First-principles data

crystal, case, functional, remark, result
perovskite SrTiO3/SrSnO3 (001) superlattice, "1 and 1 cation planes in turn, stress-free, space group P1, pseudocubic axes a ≤ b, single domain at 0 K and fixed strain", PBEsol, "the same calculation in r2SCAN+rVV10 missed its lab check; functionals disagree on how polar it is; the cell is polar, so this may be a frozen ferroelectric's response; its symmetry isn't settled; omits the quantum motion that keeps real SrTiO3 non-polar", "relative permittivity perpendicular to the layers, evaluated between ±1 MV/cm 31.4; polarization induced by 1 MV/cm (normal to the layers, in the stiffer sense) 2.69 μC/cm²; energy density stored at 1 MV/cm (normal to the layers, in the stiffer sense) 1.35 J/cm³; polarization induced by 1 MV/cm (normal to the layers, in the softer sense) 2.70 μC/cm²; energy density stored at 1 MV/cm (normal to the layers, in the softer sense) 1.35 J/cm³"
LaScO3 crystallized in a perovskite lattice, "Pnma symmetry, zero-stress reference cell, pseudo-cubic basis c ≥ b ≥ a, single domain, fixed-cell response at 0 K", LDA, not checked against measurements, effective dielectric constant along the a axis over a ±1 MV/cm field range 30.4; ΔP_a at E = 1 MV/cm 2.60 μC cm⁻²; ESD at 1 MV/cm along a 1.30 J/cm³
Ruddlesden-Popper Sr3Ti2O7 with 2 La for Sr and 2 Sc for Ti in 2 formula units, "lowest arrangement found, stress-free, space group P-1, the ideal Ruddlesden-Popper cell's axes a ≤ b, single domain at 0 K and fixed strain", LDA, the same calculation in r2SCAN+rVV10 missed its lab check, effective dielectric constant along the a axis over a ±1 MV/cm field range 37.5; ΔP_a at E = 1 MV/cm 3.23 μC cm⁻²; ESD at 1 MV/cm along a 1.61 J/cm³
SmScO3 crystallized in a perovskite lattice, "Pnma symmetry, zero-stress reference cell, pseudo-cubic basis c ≥ b ≥ a, single domain, fixed-cell response at 0 K", LDA, not checked against measurements, effective dielectric constant along the a axis over a ±1 MV/cm field range 24.3; ΔP_a at E = 1 MV/cm 2.06 μC cm⁻²; ESD at 1 MV/cm along a 1.03 J/cm³
rutile-phase TiO2 containing 2 Mg and 4 Ta in place of Ti atoms per 12 formula units, "lowest arrangement found, stress-free, space group Cmmm, the ideal rutile cell's axes a ≤ b, single domain at 0 K and fixed strain", PBEsol, the same calculation in r2SCAN+rVV10 missed its lab check; undoped rutile TiO2 comes out much too soft, ΔD/(ε_0 ΔE) along b between E = ±1 MV/cm 134; induced polarisation along the b axis at 1 MV/cm 11.78 μC cm⁻²; ESD at 1 MV/cm along b 5.01 J/cm³
anatase cell of 8 TiO2 units in which indium replaces 2 of the titanium atoms and fluorine replaces 2 of the oxygen atoms, "most stable ordering identified (P-421m), optimized at zero stress, undistorted anatase axes labeled so that a ≤ b, single-domain state at 0 K and fixed strain", r2SCAN+rVV10 with PBEsol's Born charges and ε∞, this method missed its lab check, ΔD/(ε_0 ΔE) along b between E = ±1 MV/cm 47.3; induced polarisation along the b axis at 1 MV/cm 4.10 μC cm⁻²; ESD at 1 MV/cm along b 2.03 J/cm³
"TiO2/SiO2 superlattice (rutile phase, (001) stacking)", "1 and 3 cation planes in turn, stress-free, space group Cmmm, the ideal rutile cell's axes a ≤ b, single domain at 0 K and fixed strain", r2SCAN+rVV10 with PBEsol's Born charges and ε∞, this method missed its lab check; undoped rutile TiO2 comes out much too soft, "relative permittivity perpendicular to the layers, evaluated between ±1 MV/cm 16.1; induced polarization perpendicular to the layers at E = 1 MV/cm 1.33 μC cm⁻²; energy storage density at 1 MV/cm perpendicular to the layers 0.67 J/cm³"
"(Mg, Ta) co-doped CaTiO3 perovskite (1 Mg and 2 Ta on Ti sites per 8 f.u.)", "most stable configuration found, fully relaxed, P1 symmetry, pseudocubic a ≤ b ≤ c, clamped single-domain values at 0 K", LDA, "the same calculation in r2SCAN+rVV10 missed its lab check; the cell is polar, so this may be a frozen ferroelectric's response; r2SCAN+rVV10 overestimates undoped CaTiO3's permittivity", "ΔD/(ε_0 ΔE) along b between E = ±1 MV/cm 99.1; polarisation response to a 1 MV/cm field along b, in the less polarisable sense 8.65 μC cm⁻²; b-axis energy storage density (ESD) at 1 MV/cm in the stiffer sense 3.55 J/cm³; induced polarisation along the b axis at 1 MV/cm (softer polarity) 8.72 μC cm⁻²; energy storage density at 1 MV/cm along b, in the softer direction 3.75 J/cm³"